First-principles data

* Pt_3 on monolayer h-BN, most stable horizontal arrangement: r2SCAN+rVV10 shortest intracluster Pt–Pt distance 2.42 Å, nearest-neighbour distance to surface N 2.03 Å, sum of the Bader charges of the cluster atoms -0.23 e, net spin magnetisation of the cluster by Hirshfeld partitioning 1.9 Bohr magnetons, cluster–support adhesion energy, E_adh (gas-phase cluster fixed in the adsorbed geometry as reference, positive for binding) 1.50 eV
* graphene-supported Pt_6 cluster, minimum-energy piled-up or vertical arrangement: r2SCAN+rVV10 shortest intracluster Pt–Pt distance 2.41 Å, nearest-neighbour distance to surface C 2.19 Å, sum of the Bader charges of the cluster atoms 0.09 e, net spin magnetisation of the cluster by Hirshfeld partitioning 1.9 Bohr magnetons, cluster–support adhesion energy, E_adh (gas-phase cluster fixed in the adsorbed geometry as reference, positive for binding) 2.88 eV
* Pt3 cluster adsorbed on clean GaN(101̄0), minimum-energy piled-up or vertical arrangement: r2SCAN+rVV10 shortest intracluster Pt–Pt distance 2.41 Å, nearest-neighbour distance to surface N 2.06 Å, sum of the Bader charges of the cluster atoms -0.23 e, net spin magnetisation of the cluster by Hirshfeld partitioning 1.8 Bohr magnetons, cluster–support adhesion energy, E_adh (gas-phase cluster fixed in the adsorbed geometry as reference, positive for binding) 6.85 eV
* Pt_2 supported on hydroxylated α-Al₂O₃ (0001) with 15.3 bridging OH/nm², minimum-energy piled-up or vertical arrangement: r2SCAN+rVV10 shortest intracluster Pt–Pt distance 2.30 Å, nearest-neighbour distance to surface O 2.09 Å, sum of the Bader charges of the cluster atoms -0.14 e, net spin magnetisation of the cluster by Hirshfeld partitioning 1.9 Bohr magnetons, cluster–support adhesion energy, E_adh (gas-phase cluster fixed in the adsorbed geometry as reference, positive for binding) 2.08 eV
* a 4-atom Pt cluster on bare TiN(111), ending in Ti, lowest heaped or upright form: PBEsol (remark: includes a change of the slab's own moment; the slab's magnetism may be an artefact) shortest intracluster Pt–Pt distance 2.63 Å, nearest-neighbour distance to surface Ti 2.50 Å, sum of the Bader charges of the cluster atoms -3.13 e, net spin magnetisation of the cluster by Hirshfeld partitioning 0.0 Bohr magnetons, cluster–support adhesion energy, E_adh (gas-phase cluster fixed in the adsorbed geometry as reference, positive for binding) 15.58 eV
* Pt5/Ti(0001), most stable horizontal arrangement: PBEsol (remark: the program warned about an electronic state; the slab's magnetism may be an artefact) shortest intracluster Pt–Pt distance 2.64 Å, nearest-neighbour distance to surface Ti 2.37 Å, net spin magnetisation of the cluster by Hirshfeld partitioning 0.0 Bohr magnetons, cluster–support adhesion energy, E_adh (gas-phase cluster fixed in the adsorbed geometry as reference, positive for binding) 28.24 eV
* Pt5 cluster adsorbed on the bare theta-TaN(0001) surface with Ta termination, minimum-energy piled-up or vertical arrangement: PBEsol shortest intracluster Pt–Pt distance 2.58 Å, nearest-neighbour distance to surface Ta 2.52 Å, sum of the Bader charges of the cluster atoms -3.44 e, net spin magnetisation of the cluster by Hirshfeld partitioning 0.0 Bohr magnetons, cluster–support adhesion energy, E_adh (gas-phase cluster fixed in the adsorbed geometry as reference, positive for binding) 22.82 eV
* cluster of 5 Pt atoms on the bare monoclinic HfO₂(1̄11) surface, minimum-energy piled-up or vertical arrangement: r2SCAN+rVV10 shortest intracluster Pt–Pt distance 2.50 Å, nearest-neighbour distance to surface O 2.01 Å, sum of the Bader charges of the cluster atoms -0.26 e, net spin magnetisation of the cluster by Hirshfeld partitioning 0.1 Bohr magnetons, cluster–support adhesion energy, E_adh (gas-phase cluster fixed in the adsorbed geometry as reference, positive for binding) 7.52 eV
* 2-atom platinum cluster supported on bare β-Mo₂N(001), most stable horizontal arrangement: PBEsol (remark: the flat form may be barely stable, or a saddle) shortest intracluster Pt–Pt distance 2.46 Å, nearest-neighbour distance to surface Mo 2.55 Å, sum of the Bader charges of the cluster atoms -0.80 e, net spin magnetisation of the cluster by Hirshfeld partitioning 0.0 Bohr magnetons, cluster–support adhesion energy, E_adh (gas-phase cluster fixed in the adsorbed geometry as reference, positive for binding) 7.32 eV
* Pt2/Al(111), minimum-energy piled-up or vertical arrangement: r2SCAN+rVV10 shortest intracluster Pt–Pt distance 2.37 Å, nearest-neighbour distance to surface Al 2.35 Å, net spin magnetisation of the cluster by Hirshfeld partitioning 0.0 Bohr magnetons, cluster–support adhesion energy, E_adh (gas-phase cluster fixed in the adsorbed geometry as reference, positive for binding) 5.46 eV
* a 3-atom Pt cluster on Cu(111), lowest flat-lying form: r2SCAN+rVV10 shortest intracluster Pt–Pt distance 2.54 Å, nearest-neighbour distance to surface Cu 2.41 Å, sum of the Bader charges of the cluster atoms -1.14 e, net spin magnetisation of the cluster by Hirshfeld partitioning 0.0 Bohr magnetons, cluster–support adhesion energy, E_adh (gas-phase cluster fixed in the adsorbed geometry as reference, positive for binding) 9.76 eV
* a 2-atom Pt cluster on bare TaC(100), lowest heaped or upright form: r2SCAN+rVV10 shortest intracluster Pt–Pt distance 2.33 Å, nearest-neighbour distance to surface C 1.98 Å, sum of the Bader charges of the cluster atoms -0.86 e, net spin magnetisation of the cluster by Hirshfeld partitioning 0.0 Bohr magnetons, cluster–support adhesion energy, E_adh (gas-phase cluster fixed in the adsorbed geometry as reference, positive for binding) 5.30 eV
* a 3-atom Pt cluster on Ir(111), lowest heaped or upright form: r2SCAN+rVV10 shortest intracluster Pt–Pt distance 2.45 Å, nearest-neighbour distance to surface Ir 2.49 Å, sum of the Bader charges of the cluster atoms -0.31 e, net spin magnetisation of the cluster by Hirshfeld partitioning 0.0 Bohr magnetons, cluster–support adhesion energy, E_adh (gas-phase cluster fixed in the adsorbed geometry as reference, positive for binding) 8.75 eV
* a 3-atom Pt cluster on monolayer WSe2, lowest flat-lying form: r2SCAN+rVV10 shortest intracluster Pt–Pt distance 2.55 Å, nearest-neighbour distance to surface Se 2.34 Å, sum of the Bader charges of the cluster atoms -0.25 e, net spin magnetisation of the cluster by Hirshfeld partitioning 1.8 Bohr magnetons, cluster–support adhesion energy, E_adh (gas-phase cluster fixed in the adsorbed geometry as reference, positive for binding) 2.53 eV
* Pt3/Ta(110), most stable horizontal arrangement: r2SCAN+rVV10 shortest intracluster Pt–Pt distance 2.86 Å, nearest-neighbour distance to surface Ta 2.53 Å, sum of the Bader charges of the cluster atoms -2.85 e, net spin magnetisation of the cluster by Hirshfeld partitioning 0.0 Bohr magnetons, cluster–support adhesion energy, E_adh (gas-phase cluster fixed in the adsorbed geometry as reference, positive for binding) 18.41 eV
* cluster of 3 Pt atoms on Ru(0001) precovered with 0.25 ML of O at hcp sites in a (2×2) pattern, minimum-energy piled-up or vertical arrangement: r2SCAN+rVV10 (remark: the slab's magnetism may be an artefact) shortest intracluster Pt–Pt distance 2.45 Å, nearest-neighbour distance to surface Ru 2.44 Å, sum of the Bader charges of the cluster atoms -0.50 e, net spin magnetisation of the cluster by Hirshfeld partitioning 0.0 Bohr magnetons, cluster–support adhesion energy, E_adh (gas-phase cluster fixed in the adsorbed geometry as reference, positive for binding) 8.12 eV